First-principles data

Compound  Symmetry  System  Method  Result
MoTlOCl4  C2  biaxially strained by +1.5% in the (100) plane, cell otherwise fixed  optB86b-vdW+U  magnetic moment 0.14 μ_B/atom
GaS  P6_3/mmc  -  rev-vdW-DF2  DOS near E_F (about ±0.2 eV) 0.293 states/eV per atom; avg. Fermi velocity v_F 7.993 10⁵ m/s; total energy with respect to the R3m structure 259.6 meV per atom
Eu2FeH6  Fm-3m  +1% biaxial strain in the (001) plane, other dimensions held  PBEsol+SOC  highest spin moment of any atom 6.513 μB; maximum magnitude of the site-projected orbital moment 0.381 μB
Ag3WO3F3  R3  -  TM  formation energy -1.47 eV per atom